Computed values

Formula & Space group & System & Method & Remark & Result \\
\hline
amorphous Ga-Zn-O with Ga:Zn = 5:1 & - & Ga atom (bonded to 5 O at 1.92 to 1.97 Å), quenched structure 3, no defects & DFT-r2SCAN & such values missed their lab check; a learned potential made the glass & ⁷¹Ga quadrupolar coupling constant C_Q 13.8 MHz; EFG asymmetry parameter η 0.57 \\
TaB₂ & P6/mmm, hexagonal & Y diffusing by the vacancy mechanism, Ta-site substitutional–vacancy pair, vacancy also on the Ta site & RPBE on r2SCAN geometries & not checked against measurements; activation energies built on it missed their lab check & migration energy in the (001) plane 6.01 eV; upper bound on the migration barrier for three-dimensional diffusion 9.73 eV; maximum saddle-point energy of the dopant-moving jumps, with the lowest dopant–vacancy pair as zero 5.48 eV \\
surface reaction MoI* + H* → Mo* + HI* on the Si-terminated Mo₅Si₃(110) surface & - & - & RPBE//rev-vdW-DF2 & this method puts whole depositions too far uphill & energy change of the surface reaction, each species adsorbed on its own 2.52 eV \\
α-Ga₂O₃ & R-3c, rhombohedral & B substituting for Ga, charge state +4, off-center B, free-carrier scattering neglected, defect concentration 1×10²⁰ cm⁻³ & HSE06 (partly with r2SCAN force constants) + T-matrix and Boltzmann transport & the same calculation in r2SCAN missed its lab check on dopants that give free carriers; rough, as an atom is too loosely held to be harmonic & mean phonon-defect scattering rate τ⁻¹ at 1.5 THz from the mass perturbation VM alone 0.16 ns⁻¹; mean phonon-defect scattering rate τ⁻¹ at 2 THz from the mass perturbation VM alone 0.51 ns⁻¹; mean phonon-defect scattering rate τ⁻¹ at 3 THz from the mass perturbation VM alone 2.7 ns⁻¹; mean phonon-defect scattering rate τ⁻¹ at 4 THz from the mass perturbation VM alone 12 ns⁻¹; mean phonon-defect scattering rate τ⁻¹ at 6 THz from the mass perturbation VM alone 49 ns⁻¹; mean phonon-defect scattering rate τ⁻¹ at 8 THz from the mass perturbation VM alone 57 ns⁻¹ \\